DFT-PBE run on PtNiSi2 (010) in No. 26, d_slab = 5.9 Å finished: surface energy = 1.93 J/m²
DFT-PBE run on ZrTi2N3 in Immm, (001) surface, 13.9 Å film finished: surface energy = 2.72 J/m²